With DFT (r2SCAN), we obtain for Sm2O2Se [P-3m1] a largest spin moment on one atom of 4.881 μB.
In the lab, CrPO4 (β, CrVO4 type, Cmcm) shows an ordered moment of 2.5 μB (for Cr, neutron diffraction). Calculations on β-CrPO4 [Cmcm] (spins alternating (110) planes) with WC yield a largest spin moment on one atom of 2.334 μB.
With hybrid DFT (HSE06), we obtain for Rb2MnFeC6N6 [Fm-3m] (+1% uniaxial strain along [111]) a largest spin moment on one atom of 0.869 μB.
With hybrid DFT (HSE06), we obtain for vanadium tin oxide (VSnO4) [Pmn21] a largest spin moment on one atom of 0.845 μB.